DFT results

| formula | space group | functional | electronic permittivity by r2SCAN |
|---|---|---|---|
| HgCd3Te4 | I-42m | DFT (r2SCAN) | 8.69 |